DFT results

When rhombohedral Cd2Zn3SSe4 (R3m) is calculated with DFT (LDA), the m_e* is 0.06 m0. We ran DFT-r2SCAN on hexagonal NaRbTe (P-62m) and found that its mean atomic volume is 40.8 Å³/atom. We ran rVV10 on triclinic CuC2NH2I (P-1) and found that its K_0 is 19 GPa. We ran DFT-HSE06 on B2NP (Pmc21) (-1.2% biaxial strain in the (100) plane) and found that its computed energy band gap is 1.83 eV. We ran DFT-HSE06 on L21 Ni2MgSb and found that its density of states within about 0.2 eV of the Fermi energy is 0.292 states/eV per atom and its ⟨v_F⟩ is 8.921 10⁵ m/s. When tetragonal Ba2LaAgF8 (I4/mmm) is calculated with DFT-r2SCAN, the mean atomic volume is 18.0 Å³/atom. When HfCuGa2 (P4/mmm) is calculated with BLYP, the formation energy from the elements is -0.24 eV/atom. We ran LAK on tetragonal CsBe4P3 (P4/mmm) (-1% [100] uniaxial strain) and found that its mean atomic volume is 17.2 Å³/atom. When tetragonal Zn2GaPN4 (I-4) (under biaxial strain of +3% in the (001) plane, other dimensions fixed) is calculated with DFT-PBEsol, the strain energy E_s is 23.55 meV/atom and the half-trace of the in-plane stress tensor (compression negative) is 11.14 GPa. We ran MGGAC on orthorhombic VGe2 (Fddd) and found that its computed energy band gap is 0.00 eV. When trigonal MgLaNi2P2 (P-3m1) is calculated with DFT-HSE06, the mean atomic volume is 15.8 Å³/atom. We ran DFT-HSE06 on trigonal SrLaAg2Ge2 (P-3m1) and found that its formation energy from the elements is -0.58 eV/atom.